{"compound": "ordered GeSe0.25Te0.75", "space_group": "No. 12", "method": "HSE06@PBE", "calculated minimum direct energy gap [eV]": 0.580}
{"compound": "SnSi5", "space_group": "No. 156", "method": "PBEsol", "remark": "without LO-TO splitting", "highest Γ-point phonon frequency [cm-1]": 481}
{"compound": "Fe2Pd", "space_group": "No. 139", "system": "at the lattice parameters of Fe2Ni", "method": "PBEsol", "nearest-neighbor distance averaged over all atoms [Å]": 2.351, "mean distance d_avg of the 12 nearest atoms from the Pd site [Å]": 2.560}
{"compound": "Cs2AgV3F12", "space_group": "No. 166", "method": "r²SCAN", "largest on-site spin moment [Bohr magnetons]": 1.900}
{"compound": "Ru4AlGaO8", "space_group": "No. 216", "method": "PET-OMat-S (machine-learned potential)", "G_VRH [GPa]": 32.45, "E_Hill [GPa]": 92.15, "c11 [GPa]": 300.2, "c12 [GPa]": 137.0, "c44 [GPa]": 15.52, "Poisson's ratio (Hill)": 0.420}
{"compound": "W3Fe", "space_group": "No. 166", "method": "LDA", "ρ [g cm⁻³]": 17.64, "nearest-neighbor distance averaged over all atoms [Å]": 2.643, "unit cell dimension a [Å]": 8.656, "c [Å]": 2.643, "mean distance d_avg of the 8 nearest atoms from the Fe site [Å]": 2.648}
{"compound": "In2AlN3", "space_group": "No. 164", "method": "GW (G0W0 from LDA)", "calculated minimum direct energy gap [eV]": 1.757}
{"compound": "MgZnNBr", "space_group": "No. 160", "system": "at 0.5 gigapascals", "method": "r2SCAN+D3(BJ)", "unit cell dimension a [Å]": 3.337, "c [Å]": 18.22, "ρ [g cm⁻³]": 5.204, "nearest-neighbor distance averaged over all atoms [Å]": 2.274, "shortest bond length from Zn to its first coordination sphere [Å]": 2.092, "first-shell Zn bond distance (max.) [Å]": 2.092}
{"compound": "B2 MgLi", "space_group": "Pm-3m", "method": "CHGNet 0.3.0 (machine-learned potential)", "average volume per atom [A^3/atom]": 20.4}
{"compound": "LaFeO3", "space_group": "No. 160", "method": "r²SCAN", "remark": "doubtful", "CBM effective mass [m₀]": 4.81}
{"compound": "ordered CsBr0.5I0.5", "space_group": "No. 123", "system": "biaxially strained by -1.5% in the (001) plane", "method": "LDA", "calculated minimum direct energy gap [eV]": 3.404}
{"compound": "gamma-Ca2SiO4", "system": "biaxially strained by -2% in the (100) plane", "method": "PBEsol", "first-shell Si bond distance (max.) [Å]": 1.664, "strain along the (100) plane normal [%]": 2.182}
{"compound": "Au2PdIn", "space_group": "No. 123", "method": "LDA", "E_form [eV per atom]": -0.28}
{"compound": "SnGeSSe3", "space_group": "No. 156", "system": "uniaxial [1-100] strain of +2%", "method": "LDA", "calculated energy band gap [eV]": 0.00}
{"compound": "In2ClBr", "space_group": "Amm2", "method": "PBE", "E_form [eV per atom]": -0.80}
{"compound": "Rh2CdSn", "space_group": "No. 225", "method": "PBEsol", "average volume per atom [A^3/atom]": 16.1}